Computed values

With DFT-PBEsol, we obtain for the band of the bend of GeH bonded to Ge and two Si (2 modes per cell) at the reacting site after the step SbH3(g) → SbH2* + H* (at the two atoms of one dimer (bare Ge and bare Ge)) on otherwise H-covered Si(001)-2×1 (2.4 nm² cell) (remark: the product may have lower forms) an intensity-weighted harmonic frequency ΣI_iω_i/ΣI_i of 540 cm-1.

With r2SCAN+rVV10, we obtain for the band of the bend of OH bonded to two Al and Hf (mixed with the symmetric Hf-O stretch of O bonded to two Al and Hf; the 2nd highest in wavenumber of 3 such; 2 modes per cell) at the reacting site after the step O-H* + O-HfCl3* → (O)2HfCl2* + HCl (earlier: HfCl4 binds at O-H and loses Cl as HCl) on hydroxylated α-Al2O3(0001) (15.3 bridging OH/nm²) (simulation cell of 1.4 nm²) (remark: such values missed their lab check in r2SCAN+rVV10; the product may have lower forms) an intensity-weighted harmonic frequency ΣI_iω_i/ΣI_i of 878 cm-1.